Computed values

HSE06 hybrid DFT gives CsKLaBiS4 [P2/m] (on the lattice of CsKLaBiSe4) a mean electron mass of 0.38 electron masses.

DFT (PBEsol) gives the calcium magnesium titanium oxide CaMgTi4O10 [Amm2, #38] (under uniaxial strain of -1% in the [001] direction) (remark: doubtful) a mean electron mass of 1.23 electron masses.

DFT (PBEsol) predicts that the cesium yttrium bismuth sulfide Cs2YBiS4 [P2/m, #10] has a mean electron mass of 0.37 electron masses.

vdW-DF2 predicts that the titanium tungsten oxide TiWO5 [Pmc21, #26] has a mean electron mass of 0.96 electron masses.

rVV10 predicts that ZrTeFI [R3m, #160] (remark: doubtful) has a mean electron mass of 1.55 electron masses.

HSE06+D3 predicts that SbCl5 [P63/mmc] (at 0.5 GPa) has a mean electron mass of 0.46 electron masses.

EV93 gives ZnCdH4F8 [F222, #22] a mean electron mass of 0.53 electron masses.

DFT (PBEsol) predicts that the barium bismuth hafnium oxide BaBi2HfO6 [R3, #146] has a mean electron mass of 0.85 electron masses.

HSE06+D3 gives the tungsten selenide WSe2 [P-6m2, #187] (ε_biax = +3% in the (0001) plane) a mean electron mass of 0.39 electron masses.

HSE06 hybrid DFT predicts that Na4K2I5Cl [C2/m, #12] (+2.4% shear deformation between [010] and [001]) has a mean electron mass of 0.32 electron masses.

DFT (PBEsol) predicts that SnSeO5 [C2/c, #15] (P = 3 GPa) has a mean electron mass of 0.45 electron masses.

r2SCAN meta-GGA predicts that Mg2C [Fm-3m] (-1.5% biaxial strain in the (001) plane) has a mean electron mass of 0.27 electron masses.

DFT-LDA gives LiHfIrSn [F-43m] a mean electron mass of 1.13 electron masses.

optB88-vdW predicts that the lanthanum tungsten oxide La2WO6 [Pmn21, #31] (ε_biax = -0.75% in the (001) plane) has a mean electron mass of 1.45 electron masses.

TASK gives the potassium sodium tantalum oxide K2NaTa3O9 [P-3m1, #164] a mean electron mass of 0.44 electron masses.

r2SCAN+D3(BJ) predicts that the indium gallium aluminum selenide InGaAl4Se6 [Cm, #8] (+3.38% shear deformation between [010] and [001]) (remark: doubtful) has a mean electron mass of 0.52 electron masses.

SCAN gives the barium aluminum zirconium oxide BaAl2ZrO6 [R32, #155] (keeping the BaAl2TiO6 lattice) a mean electron mass of 1.57 electron masses.

PBEsol+D3(BJ) predicts that Ag6AsPS6 [R3, #146] (remark: doubtful: it relaxed to a cell whose proportions differ from the given one's by over 8%) has a mean electron mass of 0.73 electron masses.

r2SCAN meta-GGA predicts that the potassium zirconium oxide K2Zr2O5 [C2/m, #12] has a mean electron mass of 0.54 electron masses.

r2SCAN+D3(BJ) predicts that I2Br [C2, #5] (under uniaxial strain of +1% in the [100] direction) has a mean electron mass of 0.76 electron masses.

HSE06 hybrid DFT gives HgMg3S4 [R3m] a mean electron mass of 0.23 electron masses.

r2SCAN meta-GGA gives the zirconium molybdenum tungsten oxide Zr2Mo3WO16 [P1, #1] (ε_biax = +1% in the (001) plane) a mean electron mass of 1.85 electron masses.

r2SCAN meta-GGA gives the lead hafnium oxide Pb2Hf7O16 [R-3, #148] (+3.6% shear deformation between [1-100] and [0001]) a mean electron mass of 0.76 electron masses.

TASK gives SiI3 [R-3, #148] a mean electron mass of 1.79 electron masses.

SCAN predicts that W3Se2Te4 [P3m1, #156] (+1.6% [1-100] uniaxial strain, lateral dimensions fixed) (remark: doubtful: the gap is so narrow that the bands may be inverted) has a mean electron mass of 0.40 electron masses.

HSE06 hybrid DFT gives the rubidium lithium gold hydride Rb2LiAuH6 [I4/mmm, #139] (under uniaxial strain of -1% in the [100] direction) (remark: doubtful: two programs disagree under PBEsol) a mean electron mass of 0.89 electron masses.

LMBJ gives CsRbCdFeH6 [P3m1, #156] a mean electron mass of 1.64 electron masses.

mTASK predicts that Rb2SiH6 [Fm-3m, #225] (ε_biax = -3% in the (111) plane) has a mean electron mass of 0.48 electron masses.

r2SCAN meta-GGA gives the cesium tantalum fluoride CsTaF6 [R-3m, #166] (remark: doubtful) a mean electron mass of 7.33 electron masses.

SOGGA gives Ga2AlB3N6 [P-62m, #189] (remark: doubtful: the result may owe much to the strain of another method's geometry) a mean electron mass of 0.85 electron masses.

r2SCAN meta-GGA gives K4NaLiB2P4 [Cm, #8] (P = 1 GPa) a mean electron mass of 0.94 electron masses.

r2SCAN meta-GGA gives K3Rb3H4F2 [C2, #5] a mean electron mass of 0.65 electron masses.